Calculated properties

GeSb2Se2Te2 (R-3m), +2% biaxial strain in the (10-10) plane, other dimensions held / HSE / calculated band gap: 0.00 eV
PdCaH6 (R-3m, no. 166) / revTPSS / volume: 9.0 Å³ per atom
ZnCdGe2Sb4 (I-4, no. 82) / GGA-PBEsol / lowest optical phonon at the zone centre (negative if imaginary): 38.68 cm⁻¹
AuRh (P-6m2) / r²SCAN / density: 15.75 g/cm³ / mean distance to the nearest neighbour: 2.795 Å / lattice constant a: 2.795 Å / lattice constant c: 4.673 Å / mean distance from the Au site to its 12 nearest neighbours: 2.817 Å
MgZr2Rh (P4mm), +1.5% uniaxial strain along [110], other dimensions held / GGA-PBEsol (remark: without LO-TO splitting) / top optical phonon: 278 cm⁻¹
Ga3Cs3Sb2AsH3 (R3, no. 146) / HSE / volume: 27.2 Å³ per atom
Ga7P4Sb3 (R3m, no. 160) / r²SCAN / lattice constant a: 4.064 Å / lattice constant c: 69.85 Å / density: 4.873 g/cm³ / mean distance to the nearest neighbour: 2.430 Å
PbZr2Ca2GeO10 (P1, no. 1) / SevenNet-l3i5 (machine-learned potential) / volume: 14.2 Å³ per atom
Ga4N3Sb (P3m1, no. 156) / GFN1-xTB (tight binding) (remark: without LO-TO splitting) / top optical phonon: 481 cm⁻¹
ZnPtIrMg (F-43m, no. 216) / GGA-PBEsol / lowest optical phonon at the zone centre (negative if imaginary): 133.3 cm⁻¹ / electron-phonon coupling constant λ: 0.123 / electrons' mean free path at 300 K: 32.53 nm
Sn8AuAg (C222, no. 21), (100) biaxial strain, ε = -2% / r2SCAN+SOC / volume: 25.2 Å³ per atom
Sn4PbSeTe4 (I4mm, no. 107) / r²SCAN / lattice constant a: 4.494 Å / lattice constant c: 32.05 Å / density: 6.523 g/cm³ / mean distance to the nearest neighbour: 2.984 Å / shortest distance from Te to its first shell of neighbours: 3.000 Å / longest distance from Te to its first shell of neighbours: 3.545 Å